O vacancy with added 2 F near the interface of SiO2 on Si(001) (model 2), located in Si, interface 1 at a distance of 0.8 Å by HISS (remark: one site in one model; not checked against measurements) => binding energy (positive if bound) relative to 2 free F atoms (charge 0 before and after) 8.96 eV, binding energy (positive if bound) relative to 2 free F atoms (Fermi level at the VBM of Si) 8.96 eV, binding energy (positive if bound) relative to 2 free F atoms (Fermi level at mid-gap of Si) 8.96 eV, binding energy (positive if bound) relative to 2 free F atoms (Fermi level at the CBM of Si) 8.96 eV